Calculated properties

| Formula | Space group | Case | Theory | Remark | Result | experiment |
|---|---|---|---|---|---|---|
| VAlO3 | R-3 | under biaxial strain of -1.5% in the (0001) plane | DFT (PBE) | - | spin polarization near the Fermi level 99.55 %; highest spin magnetic moment among all atomic sites 1.596 μB | - |
| MnNiS2 | R-3m | - | DFT-LDA | - | spin polarization near the Fermi level -11.65 %; highest spin magnetic moment among all atomic sites 3.139 μB | - |
| SrRu2GeO6 | P4/mmm | at a pressure of 2 GPa | WC | - | spin polarization near the Fermi level -0.31 % | - |
| cubic perovskite BaRuO3 | Pm-3m | -1% uniaxial strain along [111] | DFT (PBE) | - | spin polarization near the Fermi level -0.05 % | - |
| Ge2V2Te5 | P-3m1 | - | DFT-LDA | - | spin polarization near the Fermi level 95.75 %; highest spin magnetic moment among all atomic sites 1.902 μB | - |
| Ba2RuNbO6 | P4/mmm | under biaxial strain of +2.4% in the (110) plane | DFT (r2SCAN) | doubtful | spin polarization near the Fermi level -67.49 %; highest spin magnetic moment among all atomic sites 0.932 μB | - |
| TiSi2C2Sn | P3m1 | at a pressure of 8 GPa | vdW-DF | doubtful | spin polarization near the Fermi level 14.64 % | - |
| antiperovskite Mn3AlC | Pm-3m | on the lattice of Mn3ZnC | DFT (PBE) | - | spin polarization near the Fermi level -38.66 %; highest spin magnetic moment among all atomic sites 1.482 μB | unstrained Mn3AlC (perovskite type, Pm-3m): ordered moment 1.25 μB (for Mn) |
| MnFePd6 | Fm-3m | on the lattice of MnFeNi6 | DFT (PBE) | doubtful | spin polarization near the Fermi level 11.10 % | - |
| FeCo6Ni | Pm | - | DFT (PBEsol) | - | spin polarization near the Fermi level -68.82 %; highest spin magnetic moment among all atomic sites 2.437 μB | - |
| Sr2TiRuO6 | P4/mmm | at the lattice parameters of Ba2TiRuO6 | DFT (PBEsol) | doubtful | spin polarization near the Fermi level 4.46 % | - |
| CrVAs2Cl2 | P-6m2 | +1% uniaxial strain parallel to [11-20] | DFT-LDA | - | spin polarization near the Fermi level 29.57 % | - |
| NiFe | P4/nmm | under biaxial strain of -2% in the (110) plane | DFT (PBE) | doubtful | spin polarization near the Fermi level -55.41 % | - |
| Bi2RuAlO6 | P4/mmm | - | DFT (PBE) | doubtful | spin polarization near the Fermi level -19.85 % | - |
| Cr2MnSb3 | P-3m1 | - | DFT (PBEsol) | - | spin polarization near the Fermi level 10.29 % | - |
| RhCo | P3m1 | ordering with P3m1 symmetry, 12% of pairs unlike | DFT (PBEsol) | - | spin polarization near the Fermi level -22.27 %; highest spin magnetic moment among all atomic sites 1.696 μB | - |
| Fe4Co | R-3m | - | DFT (PBE) | - | spin polarization near the Fermi level -5.96 %; highest spin magnetic moment among all atomic sites 2.585 μB | - |
| ZrNbTi2O8 | C222 | - | DFT (PBE) | doubtful | spin polarization near the Fermi level 39.70 % | - |
| KCuVN2 | P-4m2 | under biaxial strain of -0.5% in the (001) plane | DFT-LDA | doubtful | spin polarization near the Fermi level -4.49 %; highest spin magnetic moment among all atomic sites 0.164 μB | - |
| antiperovskite Fe3GaN | Pm-3m | spins ferromagnetic | DFT (r2SCAN) | - | spin polarization near the Fermi level -57.44 %; highest spin magnetic moment among all atomic sites 2.191 μB | - |
| TiVO4 | Pnc2 | -3% uniaxial strain parallel to [001] | DFT (r2SCAN) | - | spin polarization near the Fermi level 99.96 % | - |
| HfVN2 | P4/mmm | - | DFT (PBE) | doubtful | spin polarization near the Fermi level 43.80 %; highest spin magnetic moment among all atomic sites 1.105 μB | - |
| Ce2RuAlO6 | P4/mmm | - | DFT (PBEsol) | - | spin polarization near the Fermi level 84.79 %; highest spin magnetic moment among all atomic sites 0.754 μB | - |
| VSn2S6 | P-3m1 | at a pressure of 2 GPa | DFT-LDA | - | spin polarization near the Fermi level 74.26 %; highest spin magnetic moment among all atomic sites 1.367 μB | - |